Simulation summary

unimolecular decomposition of the free GaOBr cation to O + GaBr⁺; ωB97M-V//ωB97X-D3(BJ) (remark: not checked against measurements); dissociation energy at 0 K: 2.73 eV
gas-phase dissociation MoOCl(OiPr)⁺ → MoOCl⁺ + OiPr; ωB97M-V//ωB97X-D3(BJ) (remark: not checked against measurements); dissociation energy at 0 K: 4.37 eV
unimolecular decomposition of the free POBr₂ cation to Br + POBr⁺; ωB97M-V//ωB97X-D3(BJ) (remark: not checked against measurements); dissociation energy at 0 K: 3.02 eV
gas-phase dissociation AlBr3(thf)⁺ → AlBr3 + THF⁺, thf: tetrahydrofuran; ωB97M-V//ωB97X-D3(BJ) (remark: not checked against measurements); dissociation energy at 0 K: 1.62 eV
gas-phase dissociation Htfac⁻ → tfac⁻ + H, parent molecule: trifluoroacetylacetone (enol), tfac: the neutral radical of the trifluoroacetylacetonato ligand; ωB97M-V//ωB97X-D3(BJ) (remark: not checked against measurements); dissociation energy at 0 K: 1.40 eV
gas-phase dissociation Zn(acac)⁻ → Zn + acac⁻, acac: acetylacetonato; ωB97M-V//ωB97X-D3(BJ) (remark: not checked against measurements); dissociation energy at 0 K: 0.30 eV
unimolecular decomposition of the free NH₂F cation to H + NHF⁺; ωB97M-V//ωB97X-D3(BJ) (remark: not checked against measurements; a ground state's spin is unsure); dissociation energy at 0 K: 5.12 eV
gas-phase dissociation n-C3F7I⁺ → C2F5⁺ + CF2I, parent molecule: heptafluoro-1-iodopropane; ωB97M-V//ωB97X-D3(BJ) (remark: not checked against measurements); dissociation energy at 0 K: 2.84 eV